Computed values

We ran DFT-PBEsol on a (11-20)-oriented surface of ordered Sn0.5Ge0.25Si0.25 (P3m1) (6.4 Å slab, dangling bonds saturated with H) (remark: doubtful: it includes the strain energy of another functional's geometry) and found that its surface energy relative to the bulk and H2 molecules is 0.190 J/m².

We ran PBE+D3(BJ) on a (110)-oriented surface of cubic diamond (carbon) (3.8 Å slab, dangling bonds saturated with H) (remark: doubtful: it includes the strain energy of another functional's geometry) and found that its surface energy relative to the bulk and H2 molecules is -0.615 J/m².

When a (100)-oriented surface of ordered Si0.5Ge0.5 (Pmma) (4.0 Å slab, dangling bonds saturated with H) is calculated with PET-OMat-S (machine-learned potential), the surface energy relative to the bulk and H2 molecules is 0.151 J/m².

We ran DFT-PBEsol on a (11-20)-oriented surface of ordered Sn0.5Ge0.5 (R-3m) (6.5 Å slab, dangling bonds saturated with H) and found that its surface energy relative to the bulk and H2 molecules is 0.303 J/m².

We ran PET-MAD-S 1.6 (machine-learned potential) on a (100)-oriented surface of Si3GeSn2 (I-4m2) (8.3 Å slab, dangling bonds saturated with H) and found that its surface energy relative to the bulk and H2 molecules is 0.337 J/m².

When a (111)-oriented surface of alpha-tin (11.5 Å slab, dangling bonds saturated with H) is calculated with AM05, the surface energy relative to the bulk and H2 molecules is 0.297 J/m².

When the (10-10) surface of 2H-SiC (P63mc) (5.4 Å film, hydrogen-capped) is calculated with DFT-PBE, the surface energy relative to the bulk and H2 molecules is -0.059 J/m².

When a (111)-oriented surface of alpha-germanium (6.6 Å slab, dangling bonds saturated with H) is calculated with SevenNet-l3i5 (machine-learned potential), the surface energy relative to the bulk and H2 molecules is 0.347 J/m².

We ran DFT-PBEsol on the (010) surface of SnSi2Ge3 (Imm2) (18.2 Å film, hydrogen-capped) and found that its surface energy relative to the bulk and H2 molecules is 0.273 J/m².

We ran DFT (LDA) on a (110)-oriented surface of silicon-I (7.7 Å slab, dangling bonds saturated with H) and found that its surface energy relative to the bulk and H2 molecules is 0.039 J/m².

We ran PET-OMat-S (machine-learned potential) on a (11-20)-oriented surface of Ge5Si (P3m1) (6.1 Å slab, dangling bonds saturated with H) and found that its surface energy relative to the bulk and H2 molecules is 0.214 J/m².

When a (001)-oriented surface of ordered Sn0.25Si0.25Ge0.5 (C2/m) (21.3 Å slab, dangling bonds saturated with H) is calculated with MACE-MPA-0 (machine-learned potential), the surface energy relative to the bulk and H2 molecules is 0.358 J/m².